First-principles data

cubic AlNb3 [Pm-3n], unsupported 0.49-nm-thick nanosheet with (111) faces, made, 7 atomic layers, Al-terminated on both sides, T = 300 K, transport along [10-1] / RPBE on rescaled r2SCAN geometries (remark: not checked against measurements; very sensitive to the Fermi level) / ballistic conductance per unit width: 2.65 G₀/nm / ballistic conductance per unit cross-sectional area: 0.417 ×10¹⁵ S/m² / area-normalized ballistic conductance relative to bulk: 0.422 / (σ/τ)/(σ/τ)_bulk at equal constant τ: 0.378
HfSiO4 [I41/amd], B on Si's site next to a vacancy of O, charge 0, Cs symmetry, local vibrational mode: the 2nd highest of 2 / RPBE at r2SCAN's lattice (remark: its lab check passed, but had no case like this; may lie within the host's longitudinal optical band) / harmonic vibrational wavenumber: 1132 cm⁻¹
AlN, Hf–Hf defect pair (Hf_Al–Hf_Al), lowest-energy configuration for each charge state / HSE06 hybrid DFT (remark: not checked against measurements) / ΔEf (q = -1, EF = E_VBM) at a hydrostatic volume change ΔV/V0 = -1.5%: 385 meV / ΔEf (q = -1, EF = E_VBM) at a hydrostatic volume change ΔV/V0 = +1.5%: -395 meV / change in defect formation energy at -2% biaxial strain in the (001) plane for charge state -1, with the Fermi level at the VBM: 1137 meV / change in defect formation energy at +2% biaxial strain in the (001) plane for charge state -1, with the Fermi level at the VBM: -1227 meV / formation energy at -1% strain under [100] uniaxial stress relative to the unstrained crystal, charge state -1, energetically most favourable orientation, Fermi level at the valence band maximum: 181 meV / formation energy at +1% strain under [100] uniaxial stress relative to the unstrained crystal, charge state -1, energetically most favourable orientation, Fermi level at the valence band maximum: -239 meV
gas-phase reaction of the precursor Rh(hfac)(CO) with the co-reactant CH4, giving RhH(hfac)(CH3)(CO) by oxidative addition, hfac: hexafluoroacetylacetonate / ωB97X-D3(BJ) / Hirshfeld partial charge on the Rh atom of the first reactant: 0.31 e / d(C–H) of the reacting bond in the second reactant: 1.10 Å / Mayer bond index for the C-H bond that reacts in the second reactant: 1.00 / Hirshfeld atomic charge q(C) in the second reactant: -0.17 e
Cr at the (10-11)[1-210] symmetric tilt grain boundary of hcp Ru, Ru substitutional site, 1.9 Å off the boundary plane, 1 solute/0.66 nm² / r2SCAN meta-GGA (remark: this method missed its lab check) / energy change on moving the solute from a substitutional site in bulk Ru to the segregation site: -0.02 eV
hydrogenated a-Si containing 10 atomic percent hydrogen (represented by H12Si108), reaction Si-Si + CH3OH → Si-OCH3 + H-Si of one molecule with one Si-Si bond, for one 2.36 Å bond taken as typical, between an attacked Si with 4 Si nearest neighbours and a leaving Si with 4, at 88°, 102° and 111° to the bond / transition-state theory on r2SCAN+rVV10 (remark: not checked against measurements; a learned potential made the glass; the highest of 3 saddles; no tunnelling or back reaction) / log₁₀(k0/s⁻¹) at 25 °C, with the zero-point term absorbed into the prefactor k0: 14.5 / lg k at 400 °C (rate constant k in s⁻¹, reactant molecule already beside the bond): -9.5 / log₁₀(k0/s⁻¹) at 400 °C, with the zero-point term absorbed into the prefactor k0: 13.1 / lg k at 900 °C (rate constant k in s⁻¹, reactant molecule already beside the bond): -0.3 / log₁₀(k0/s⁻¹) at 900 °C, with the zero-point term absorbed into the prefactor k0: 12.6
amorphous In-Ga-Zn-O (In:Ga:Zn = 2:1:2), O atom (bonded to 1 In and 2 Ga; 2.64 Å from the defect) at an O vacancy (charge +2; the missing O was bonded to 2 In, 1 Ga and 1 Zn; nearest metals Ga at 1.6 Å, Zn at 1.9 Å, In at 2.5 Å, In at 2.7 Å and In at 3.3 Å) / HSE06 on r2SCAN geometries (remark: such values missed their lab check; a learned potential made the glass; includes a lasting rearrangement of the glass) / ¹⁷O C_Q: 6.78 MHz
F-modified Al(110) (6.7 F nm⁻² added to the bare surface), recoil ejection of AlF from the surface, AlF kicked as a unit along the outward surface normal, shared ligands included, bound by 7 Al-Al and 1 F-Al bonds, Al 3.85 Å below the topmost atom, 0.90 nm² supercell, T = 0 K, one 4.446 eV recoil trajectory / r2SCAN molecular dynamics / kinetic energy of AlF along the surface normal at t = 13.79 fs: 3.59 eV / kinetic energy of AlF along the surface normal at t = 26.03 fs: 2.35 eV / kinetic energy of AlF along the surface normal at t = 47 fs: 0.98 eV / kinetic energy of AlF along the surface normal at t = 79.69 fs: 0.25 eV / kinetic energy of AlF along the surface normal at t = 128.72 fs: 0.34 eV / kinetic energy of AlF along the surface normal at t = 171.22 fs: 0.27 eV